VSiSb (space group P4/nmm) by HSE06 => density of states within about 0.4 eV of the Fermi level 0.151 states/eV per atom
Hf6PtIn2 (space group P-62m), neutral Hf-site vacancy (13-fold site), 27-atom supercell by HSE06 => density of states within about 0.4 eV of the Fermi level 0.579 states/eV per atom
lanthanum diselenide (space group Immm) by N12 => volume 29 Å³ per atom
Ti6SiC2 (space group P-6) by MS-PBEl => formation energy -0.5 eV per atom
TiSnS3Se, neutral Se-site vacancy (next to 2 Sn and 1 Ti) in a sheet, 36-atom supercell by r2SCAN+rVV10 => net spin moment of the cell 2 μB, largest spin moment on one atom 0.487 μB
YSiO (space group R-3m), (11-20) surface, 3.8 Å film by PBEsol => surface energy 1.3 J/m²
BaSrPdGa (space group R3m) by MACE-MPA-0 (machine-learned potential) (remark: without LO-TO splitting) => highest zone-center phonon frequency 157 cm⁻¹
HfGe3Si2N8 (space group R3m), neutral Si-site vacancy (6-fold site), 28-atom supercell by r2SCAN => net spin moment of the cell 4 μB, largest spin moment on one atom 0.526 μB
ordered Hf0.5Zr0.5O2 (space group I41md), neutral O-site vacancy (site 1 of 5), 24-atom supercell by PBEsol => calculated widest gap near the Fermi level 2.853 eV, calculated gap between filled and empty levels 1.025 eV
L12 ScRh3, (311) facet, t_film = 7.0 Å by HSE06 => density of states within about 0.2 eV of the Fermi level 0.607 states/eV per atom
Hf2Te3 (space group R-3), neutral Hf-site vacancy (7-fold site), 30-atom supercell by PBEsol => density of states within about 0.4 eV of the Fermi level 0.414 states/eV per atom
Pd4Au3 (space group Immm), (010) facet, t_film = 7.9 Å by PBEsol => work function 5.3 eV